DFT results

Formula & Theory & Remark & Result \\
\hline
hexagonal ScTe(10$\bar{1}$0) grown on hexagonal TaSi$_{2}$(10$\bar{1}$1) & r2SCAN+rVV10 & - & ideal work of separation (W$_{sep}$) 1.02 J m-2; shortest interfacial contact distance 2.59 Å; work function difference (film minus the substrate) -1.42 eV \\
monoclinic HgCdO$_{2}$(11$\bar{1}$) grown on monoclinic InTaO$_{4}$(11$\bar{1}$) & r2SCAN+rVV10 & - & ideal work of separation (W$_{sep}$) 1.51 J m-2; shortest interfacial contact distance 2.09 Å; interface dipole Δ -1.52 eV \\
trigonal TiS$_{2}$(0001) grown on rhombohedral NaYS$_{2}$(0001) & r2SCAN+rVV10 & - & ideal work of separation (W$_{sep}$) 0.39 J m-2; shortest interfacial contact distance 2.71 Å; interface dipole Δ 2.41 eV \\
cubic Mo$_{3}$Ga(100) grown on β-Mn-type Mo$_{3}$Al$_{2}$C(100) & r2SCAN+rVV10 & - & ideal work of separation (W$_{sep}$) 4.81 J m-2; shortest interfacial contact distance 2.19 Å; work function difference (film minus the substrate) -0.24 eV \\
cubic MgAg(100) grown on orthorhombic SrGa$_{2}$Te$_{4}$(010) & r2SCAN+rVV10 & this method failed a lab check: work of separation & ideal work of separation (W$_{sep}$) 0.62 J m-2 \\
CuPd(110)/IrO$_{2}$(101) (rutile type) stack & r2SCAN+rVV10 & - & separation work 2.20 J m-2; metal–substrate work of adhesion W$_{a}$ (not exceeding 2σ_metal) 2.20 J m-2; θ$_{c}$ 83 deg; interfacial distance 1.66 Å \\
Tl(0001)/W$_{2}$B(101) (CuAl2 type) stack & r2SCAN+rVV10 & - & separation work 2.05 J m-2; metal–substrate work of adhesion W$_{a}$ (not exceeding 2σ_metal) 0.94 J m-2; θ$_{c}$ 0 deg; interfacial distance 2.17 Å \\
cubic LaSn$_{3}$(110) grown on cubic CdTe(110) & r2SCAN+rVV10 & this method failed a lab check: work of separation & ideal work of separation (W$_{sep}$) 1.08 J m-2 \\
bixbyite Lu$_{2}$O$_{3}$(100) grown on tetragonal NiSi$_{3}$P$_{4}$(100) & r2SCAN+rVV10 & - & ideal work of separation (W$_{sep}$) 1.53 J m-2; shortest interfacial contact distance 1.62 Å; interface dipole Δ -0.55 eV \\
Bi(0001)/WB(110) (α-MoB type) stack & r2SCAN+rVV10 & - & separation work 1.08 J m-2; θ$_{c}$ 0 deg; interfacial distance 2.17 Å \\
orthorhombic VB(001) grown on orthorhombic TiP$_{2}$S$_{6}$(100) & r2SCAN+rVV10 & this method failed a lab check: work of separation & ideal work of separation (W$_{sep}$) 2.15 J m-2 \\
tetragonal BaCu$_{2}$O$_{2}$(112) grown on cubic CeO$_{2}$(111) & r2SCAN+rVV10 & - & ideal work of separation (W$_{sep}$) 1.41 J m-2; shortest interfacial contact distance 1.78 Å; interface dipole Δ 0.19 eV \\